Simulation summary

Q: What does DFT (LDA) give for a (0001) film of NiCu2Al2 (about 10 Å thick (on the ordered crystal's own axes), with In for the outermost Al)?
A: The WF is 3.91 eV.

Q: What does DFT-HSE06 give for a neutral Cd-site vacancy (site 2 of 2) in Mg2CdZnO4 (space group Pm, monoclinic) (vs. pure elements, 32 atoms/cell) (remark: doubtful: it includes the strain energy of another functional's geometry)?
A: The E_form is 5.59 eV.